Simulation summary

Q: What does r2SCAN give for La3AlO6 [Cmc21] (at 300 K)?
A: The median mean free path Λ of thermal energy carriers is 37 nm, the median v$_g$ (heat carriers) is 2.7 km/s and the median relaxation time of heat-carrying phonons is 11 ps.

Task: estimate the r2SCAN+rVV10 result for Al$_2$SrTe$_4$ [P4/nbm, #125] (at 600 K).
Answer: median mean free path Λ of thermal energy carriers 13 nm, median v$_g$ (heat carriers) 1.8 km/s and median relaxation time of heat-carrying phonons 6.5 ps

Task: estimate the r2SCAN result for rhombohedral europium oxide fluoride (at 600 K).
Answer: median mean free path Λ of thermal energy carriers 13 nm, median v$_g$ (heat carriers) 2.7 km/s and median relaxation time of heat-carrying phonons 4.4 ps

Q: What does r2SCAN give for CdCrO4 [Cmcm] (at 600 K)?
A: The median mean free path Λ of thermal energy carriers is 12 nm, the median v$_g$ (heat carriers) is 2.3 km/s and the median relaxation time of heat-carrying phonons is 4.3 ps.

Task: estimate the r2SCAN+rVV10 result for BiSiTe$_3$ [P$\bar{3}$1m, #162] (at 300 K).
Answer: median mean free path Λ of thermal energy carriers 57 nm, median v$_g$ (heat carriers) 1.4 km/s and median relaxation time of heat-carrying phonons 30 ps

Q: What does r2SCAN give for ruthenium diselenide [Pa$\bar{3}$, #205] (at 300 K)?
A: The median mean free path Λ of thermal energy carriers is 56 nm, the median v$_g$ (heat carriers) is 2.9 km/s and the median relaxation time of heat-carrying phonons is 19 ps.

Task: estimate the r2SCAN result for LaRbF$_4$ [Pnma, #62] (at 300 K).
Answer: median mean free path Λ of thermal energy carriers 15 nm, median v$_g$ (heat carriers) 2.1 km/s and median relaxation time of heat-carrying phonons 6.4 ps

Q: What does r2SCAN give for Be$_2$Dy$_2$GeO$_7$ [P$\bar{4}$2$_1$m, #113] (at 600 K)?
A: The median mean free path Λ of thermal energy carriers is 38 nm, the median v$_g$ (heat carriers) is 3.3 km/s and the median relaxation time of heat-carrying phonons is 8.3 ps.